DFT results

AgMg₅ in R32, No. 155, in the Mg₅In lattice / LAK / calculated E_gap: 0.00 eV
AlGa₂InAs₄ in Pmm2, No. 25, biaxially strained by +1.6% in the (100) plane / SOGGA (remark: without LO-TO splitting) / highest phonon wavenumber at q = 0 (without LO–TO splitting): 361 cm-1
HgHBr in P1, No. 1 / DFT-LDA (remark: doubtful: it includes the strain energy of another functional's geometry) / ΔEf: -0.37 eV per atom
Pt₂Sn₂S₆TeSe in Cm, No. 8 / HSE06+D3(BJ) / atomic volume: 20.9 Å3/atom
ZrV3C4 in Pm-3m, on the lattice of TaV3C4 / HSE06 hybrid DFT (remark: without LO-TO splitting) / highest phonon wavenumber at q = 0 (without LO–TO splitting): 870 cm-1
Al₄PAs₂Sb in P4̄2m, No. 111, under uniaxial strain of +2.4% in the [110] direction / GFN1-xTB (tight binding) / elastic strain energy: 2.137 meV atom⁻¹ / axial stress under uniaxial loading (tensile positive): 1.322 GPa
AlCuAg₂ in P4/mmm, No. 123 / HISS / atomic volume: 15.5 Å3/atom
CsSr₂NaCl₆ in R3, No. 146 / DD-r²SCANH / calculated min. direct gap: 8.622 eV
Pb₃Si₄Ge₇ in R3m, No. 160 / MS1 / N(E) within ~0.4 eV of EF: 0.143 states/eV per atom
Au₂GeSSe₂ in Cmc2₁, No. 36 / PET-OMat-S (machine-learned potential) (remark: doubtful: it relaxed to a cell whose proportions differ from the given one's by over 8%) / atomic volume: 31.0 Å3/atom
SnPb₃STe₃ in R3m, No. 160, under uniaxial strain of +2% in the [0001] direction / PET-OMAD-S (machine-learned potential) (remark: without LO-TO splitting) / highest phonon wavenumber at q = 0 (without LO–TO splitting): 183 cm-1
ordered Ge₀.₅Si₀.₅C in R3m, No. 160, under uniaxial strain of -1% in the [0001] direction / HSE06 hybrid DFT / calculated min. direct gap: 2.984 eV
IrAgNiCo in Pmm2, No. 25, under uniaxial strain of -1% in the [010] direction / r2SCAN meta-GGA / cell length a: 2.719 Å / length of lattice vector b: 4.173 Å / c lattice constant: 4.809 Å / density ρ: 12.71 g/cm^3 / average nearest-neighbor distance: 2.544 Å / shortest Ni–X distance (X in the first shell): 2.478 Å
RuSc₂Mg₃ in P4/mmm, No. 123 / DFT (PBEsol) / ΔEf: -0.27 eV per atom
OsNbAs in F4̄3m, No. 216 / HSE12 / incompressibility: 232 GPa
Al₄NAs₂P in I4̄, No. 82 / GW (G₀W₀@HSE06) / calculated E_gap: 1.97 eV